## Sr<sub>2</sub>RuN<sub>2</sub> [I4/mmm], in the unit cell of Ba<sub>2</sub>RuN<sub>2</sub>
SCAN results
computed bandgap energy: 0.00 eV

## Ba2BiO6 [Fm-3m]
DFT (PBEsol) results
G<sub>VRH</sub>: 6.95 GPa
VRH-averaged elastic modulus E: 19.96 GPa
elastic tensor component C<sub>11</sub>: 66.37 GPa
elastic tensor component C<sub>12</sub>: 45.32 GPa
elastic tensor component C<sub>44</sub>: 5.23 GPa
ν<sub>VRH</sub>: 0.436

## V2Pt3Zn [P4/mmm], +1.5% uniaxial strain along [001]
hybrid DFT (HSE06) results
computed bandgap energy: 0.00 eV

## As<sub>4</sub>SiS<sub>8</sub> [F-43m]
DFT (PBEsol) results
static dielectric constant: 24.5

## ordered Cs<sub>0.4</sub>Li<sub>0.6</sub>At [C2/m], +2.4% (100) biaxial strain
HISS+SOC results
computed bandgap energy: 3.11 eV

## GdTeF [P4/nmm]
DFT (r2SCAN) results
total magnetic moment per atom: 2.33 μ_B/atom

## AuSn<sub>2</sub>Sb [R-3m], +3% (0001) biaxial strain
DFT (PBEsol) results
remark: without LO-TO splitting
highest-frequency Γ mode without LO–TO splitting: 121 cm⁻¹

## tetragonal BaO2 [I4/mmm], -3% biaxial strain in the (110) plane
evGW0@r2SCAN results
computed bandgap energy: 4.12 eV

## Au<sub>2</sub>CdSiTe<sub>4</sub> [I-42m]
Hartree-Fock results
computed bandgap energy: 5.78 eV

## NiAu3 [I4/mmm]
HISS results
volume: 15.7 Å³ per atom

## BaMgGa<sub>3</sub> [I-4m2]
DFT (PBEsol) results
ρλ perpendicular to the c-axis: 18.51 10⁻¹⁶ Ω m²
(ρλ)_c: 24.48 10⁻¹⁶ Ω m²
ν<sub>VRH</sub>: 0.218
polycrystalline P-wave velocity: 4.139 km s⁻¹
polycrystalline transverse sound velocity: 2.486 km s⁻¹
Debye temperature from elastic constants: 287.8 K

## SrMgBr2 [R-3m]
MACE-MPA-0 (machine-learned potential) results
lowest ω<sub>opt</sub>(Γ) (< 0 if imaginary): -29.67 cm⁻¹

## ordered Ba<sub>0.5</sub>Ca<sub>0.5</sub>ZnGe [P-3m1]
M06-SX results
density of electronic states g(E) within roughly 0.2 eV on either side of the Fermi level: 0.106 states/eV per atom

## YScHf [I4mm]
DFT (PBEsol) results
direction-averaged ρλ: 12.59 10⁻¹⁶ Ω m²
ρλ perpendicular to the c-axis: 10.45 10⁻¹⁶ Ω m²
(ρλ)_c: 21.31 10⁻¹⁶ Ω m²
ν<sub>VRH</sub>: 0.288
polycrystalline P-wave velocity: 3.770 km s⁻¹
polycrystalline transverse sound velocity: 2.058 km s⁻¹

## In2SbS [P4/mmm]
DFT (PBEsol) results
remark: without LO-TO splitting
highest-frequency Γ mode without LO–TO splitting: 187 cm⁻¹

## Ag<sub>3</sub>InGa<sub>2</sub>O<sub>6</sub> [C2/m]
DFT (PBEsol) results
formation energy per atom: -1.24 eV per atom